DFT results

Formula	Case	Method	Remark	log10 of the net turnover frequency in s⁻¹ at 150 °C, neglecting competing reactions	log10 of the net turnover frequency in s⁻¹ at 250 °C, neglecting competing reactions	log10 of the net turnover frequency in s⁻¹ at 350 °C, neglecting competing reactions
clean (111) surface of copper	reaction [C6H5N]H* + HfCp(OMe)3 → [C6H5N]Hf(C5H5)(OMe)2* + MeOH (HfCp(OMe)3 = (cyclopentadienyl)trimethoxohafnium) at a full inhibitor layer of aniline (bound by aniline → C6H6N* + ½ H2; 5.4 per nm²), less one molecule per cell,, 1.48 nm² cell, gas at 10 Pa	transition-state theory on r2SCAN+rVV10	not checked against measurements; with estimated vibrations	-29.5	-24.0	-20.5